Simulation summary

According to PET-MAD-S 1.6 (machine-learned potential), Hg3Os4Si3 [C2/m] has a ΔEf of 0.21 eV atom⁻¹.

According to PBE, BiFeMoP [Pm] (using the FeMoPSb cell parameters) has a DOS near EF (about ±0.2 eV) of 0.703 states/eV per atom, a spin polarization near the Fermi level of -16.56 % and a maximum local spin moment of 0.648 Bohr magnetons.

According to PET-OMat-S (machine-learned potential), HfO8Ti2Zr [C222] ((001)-plane biaxial strain: +1.5%) has a strain-induced change in total energy of 3.554 meV per atom and a half-trace of the in-plane stress tensor (compression negative) of 2.850 GPa.

At the PBEsol level, a freestanding sheet of As2Ge3P4Si3 (under an in-plane biaxial strain of +2%) shows an avg. NN distance rNN of 2.334 Å, a thickness t measured between outermost atomic centres of 4.900 Å, a shortest Si–neighbor distance in the first coordination shell of 2.271 Å and a maximum first-shell bond length around silicon of 2.438 Å.

According to PBE+D3(BJ), Ga8SSe5Te2 [P3m1] has a computed electronic band gap of 0.39 eV.

According to r2SCAN+D3(BJ), mercuric silicofluoride [P4/mmm] has a theoretical density of 3.931 g/cm^3, an avg. NN distance rNN of 1.857 Å, a unit-cell edge length a of 4.058 Å, a unit-cell parameter c of 8.793 Å and an average of the 2 shortest interatomic distances from the Si site of 1.571 Å.

According to PBE+D3(BJ), β-gallium monosulfide [P6_3/mmc] (uniaxial strain ∥ [1-100]: +0.75%) has a computed minimum direct band gap of 1.603 eV. In the lab, unstrained GaS (hexagonal layered, P63/mmc) shows a smallest direct gap of 3.1 eV.

At the PBEsol level, Ba2CuTeSe6 [I4/m] shows a cell volume per atom of 27.6 Å³ per atom.